OH-terminated amorphous SiO2 (4.1 OH nm⁻²), loss peak (mostly the symmetric C-H stretch of CH3 bonded to O) in the infrared difference spectrum (after less before, reacting groups only, field normal to the surface, 20 cm-1 line width) of the step O-H* + O-Hf(OMe)3* → (O)2Hf(OMe)2* + MeOH (earlier: Hf(OMe)4 monomer binds at O-H and loses OMe as MeOH), 1.5 nm² cell | r2SCAN+rVV10 (remark: such values missed their lab check in r2SCAN+rVV10; one small patch, and a learned potential made the glass; the product may have lower forms) | wave number (harmonic): 2980 1/cm
bare Ru(0001), band of the symmetric C-H stretch of CH3 bonded to Si (one mode per cell) at the reacting site after the step SiHMe3 → SiMe3* + H*, 1.0 nm² cell | rev-vdW-DF2 (remark: such values missed their lab check in r2SCAN+rVV10; the product may have lower forms) | wave number (harmonic): 2916 1/cm
cubic yttrium oxide (space group Ia-3), oxygen–aluminum complex (O_i–Al_Y), charge +2, C1 symmetry, local vibrational mode: the 3rd highest of 3 | PBEsol at r2SCAN's lattice (remark: its lab check passed, but had no case like this; may lie within the host's longitudinal optical band) | wave number within the harmonic approximation: 601 1/cm
monoclinic zirconia, silicon–germanium complex (Si_Zr–Ge_Zr), charge -2, C1 symmetry, local vibrational mode: the 2nd highest of 3 | HSE06 at r2SCAN's lattice (remark: its lab check passed, but had no case like this; the structure may be metastable in r2SCAN) | wave number within the harmonic approximation: 921 1/cm
clean amorphous InGaZnO4 surface, band of the symmetric Zn-O stretch of O bonded to Al and two Zn (one mode per cell) at the reacting site after the step AlMe2* → AlMe* + Me* (earlier: AlMe3 monomer dissociates at its bond to Me), 1.2 nm² cell | r2SCAN+rVV10 (remark: such values missed their lab check in r2SCAN+rVV10; one small patch, and a learned potential made the glass; the product may have lower forms; less sure, as it couples to atoms that were held) | wave number (harmonic): 393 1/cm | vibrational wavenumber in the harmonic approximation with hydrogen exchanged for deuterium: 385 1/cm
bare wz-ZnO(10-10), gain peak (mostly the Mo-O stretch of O bonded to Mo) in the infrared difference spectrum (after less before, reacting groups only, field normal to the surface, 20 cm-1 line width) of the step MoO2Cl2 → MoO2Cl* + Cl*, 1.3 nm² cell | r2SCAN+rVV10 (remark: such values missed their lab check in r2SCAN+rVV10; the product may have lower forms) | wave number (harmonic): 1039 1/cm
bare Mo(110), band of the rock of CH3 bonded to Si (mixed with the rock of CH3 bonded to Mo and Si; the lower in wavenumber of 2 such; one mode per cell) at the reacting site before the step F* + SiMe3* → SiMe3F (earlier: SiMe3F dissociates at its bond to F), 1.1 nm² cell | rev-vdW-DF2 (remark: such values missed their lab check in r2SCAN+rVV10) | wave number (harmonic): 707 1/cm
bare Ge(100), with buckled dimers (p(2×2)), band of the antisymmetric C-H stretch of CH3 bonded to N (the higher in wavenumber of 2 such; 6 modes per cell) at the reacting site after the step Hf(NEtMe)4 → Hf(NEtMe)3* + NEtMe*, 1.3 nm² cell | rev-vdW-DF2 (remark: the product may have lower forms) | mean harmonic wavenumber weighted by IR intensity: 2963 1/cm
Si(100)-(2×1), with one H on each dimer atom, band of the symmetric C-H stretch of CH3 bonded to C (6 modes per cell) at the reacting site after the step Si-H* + Mo(NtBu)2(NMe2)2 → Si-Mo(NtBu)2(NMe2)* + HNMe2, 1.2 nm² cell | rev-vdW-DF2 (remark: the product may have lower forms) | mean harmonic wavenumber weighted by IR intensity: 2938 1/cm
wurtzite gallium nitride, fluorine–sulfur complex (F_i–S_N), charge 0, Cs symmetry, local vibrational mode: the 2nd highest of 7, mostly of atoms other than the defect's F | PBEsol at r2SCAN's lattice (remark: may lie within the host's longitudinal optical band) | wave number within the harmonic approximation: 755 1/cm
(0001) surface of β-Si3N4 bearing 6.0 NH2 and 6.0 NH per square nanometer, band of the antisymmetric N-C stretch of CH3 bonded to N (2 modes per cell) at the reacting site after the step N-H* + Hf(NMe2)4 → N-Hf(NMe2)3* + HNMe2, 1.5 nm² cell | r2SCAN+rVV10 (remark: such values missed their lab check in r2SCAN+rVV10; the product may have lower forms) | mean harmonic wavenumber weighted by IR intensity: 1169 1/cm
AlN(10-10) with 1 ML NH2 atop surface Al and 1 ML H atop surface N (one per site), band of the symmetric N-C stretch of CH3 bonded to N (3 modes per cell) at the reacting site after the step N-H* + Hf(NMe2)4 → N-Hf(NMe2)3* + HNMe2, 0.9 nm² cell | DFT-PBEsol (remark: the product may have lower forms) | mean harmonic wavenumber weighted by IR intensity: 962 1/cm
aminated monoclinic HfO2(001) bearing 3.8 μ-NH2 and 3.8 μ-OH per nm², band of the O-H stretch of hydrogen-bonded OH bonded to two Hf and Mo (one mode per cell) at the reacting site after the step N-H* + MoO2Cl2 → N-MoO2Cl* + HCl, 1.1 nm² cell | rev-vdW-DF2 (remark: such values missed their lab check in r2SCAN+rVV10; the product may have lower forms) | wave number (harmonic): 3462 1/cm
bare InP(110), band of the symmetric N-C stretch of CH3 bonded to N (one mode per cell) at the reacting site after the step SiMe3(NMe2) → SiMe3* + NMe2*, 1.5 nm² cell | rev-vdW-DF2 (remark: the product may have lower forms) | wave number (harmonic): 935 1/cm
diamond (carbon), carbon–carbon complex (C_i–C_i), charge 0, C1 symmetry, further mode above the host's phonon bands: the 7th highest of 8 calculated, largest on a C with 4 C as neighbours | DFT-r2SCAN (remark: the defect has a further local mode, which wasn't calculated) | wave number within the harmonic approximation: 1390 1/cm
hydroxylated α-Al2O3(0001), with 15.3 bridging OH per nm², band of the symmetric Al-C stretch of CH3 bonded to Al (3 modes per cell) at the reacting site after the step O-SiMe3* + Al2Me6 → O-Al2Me5* + SiMe4 (earlier: SiMe3(NMe2) binds at O-H and loses NMe2 as HNMe2), 1.4 nm² cell | r2SCAN+rVV10 (remark: such values missed their lab check in r2SCAN+rVV10; the product may have lower forms; less sure, as it couples to atoms that were held) | mean harmonic wavenumber weighted by IR intensity: 520 1/cm | vibrational wavenumber in the harmonic approximation with hydrogen exchanged for deuterium: 457 1/cm